Calculated properties

Q: What does DFT-r2SCAN give for ScCsSe2O8 (P-3m1, #164) (at the lattice parameters of ScTlSe2O8)?
A: The effective mass of electrons is 0.66 m0.

Task: estimate the HSE06+D3 result for AgH4WNS4 (I-4).
Answer: theoretical Eg 2.5 eV